Calculated properties

- V_O in a-Ga-Zn-O (Ga:Zn = 1:5), 150-atom sample no. 5: HISS + transition-state theory with r2SCAN prefactors (remark: a learned potential made the glass; not checked against measurements) log10 D0 (cm²/s), q = +2, 100–400 °C -1.3